[r²SCAN] amorphous phase of In-Ga-Zn-O with 1:2:1 cation stoichiometry, In atom (with a share of the trapped electrons; neighbours O at 2.14, 2.21, 2.33 and 2.42 Å; nearest metal Zn at 2.57 Å; 2.78 Å from the defect) at interstitial H (charge -1; as a hydroxyl; nearest metals Ga at 2.5 Å, Ga at 2.6 Å, Zn at 2.6 Å, In at 2.8 Å and Ga at 2.8 Å) (remark: a learned potential made the glass; it may ionize in a larger cell; metals trap two of the electrons, and in HSE06 such forms are almost never as stable as charge +1): gain of s electrons in the atom's sphere (relative to the same atom without the defect) = 0.19
[r²SCAN] low-density a-InGaZnO4 (ρ = 5.24 g/cm³), Ga atom (with a share of the trapped electrons; neighbours O at 1.85, 1.85 and 1.87 Å; nearest metal Zn at 2.55 Å; 1.63 Å from the defect) at an O vacancy (charge 0; the missing O was bonded to 1 Ga and 2 Zn; nearest metals Zn at 1.4 Å, Zn at 1.6 Å, Ga at 1.6 Å, Zn at 3.5 Å and Ga at 3.6 Å) (remark: a learned potential made the glass): gain of s electrons in the atom's sphere (relative to the same atom without the defect) = 0.05
[r²SCAN] amorphous phase of In-Ga-Zn-O with 3:1:2 cation stoichiometry, In atom (with a share of the trapped electrons; neighbours O at 2.11, 2.22, 2.23 and 2.41 Å; nearest metal In at 2.84 Å; 5.45 Å from the defect) at interstitial H (charge -1; as a hydroxyl; nearest metals Ga at 2.4 Å, In at 2.6 Å, Zn at 2.7 Å, In at 2.7 Å and In at 2.9 Å) (remark: a learned potential made the glass; metals trap two of the electrons, and in HSE06 such forms are almost never as stable as charge +1; includes a lasting rearrangement of the glass): gain of s electrons in the atom's sphere (relative to the same atom without the defect) = 0.11
[r²SCAN] In-Ga-O in the amorphous phase (In:Ga at. ratio 1:5), Ga atom (with a share of the trapped electrons; neighbours O at 1.85, 1.86 and 1.87 Å; nearest metal In at 2.48 Å; 4.38 Å from the defect) at interstitial H (charge -1; as a hydroxyl; nearest metals Ga at 2.3 Å, Ga at 2.4 Å, In at 2.6 Å, Ga at 2.8 Å and Ga at 3.0 Å) (remark: a learned potential made the glass; metals trap two of the electrons, and in HSE06 such forms are almost never as stable as charge +1): gain of s electrons in the atom's sphere (relative to the same atom without the defect) = 0.10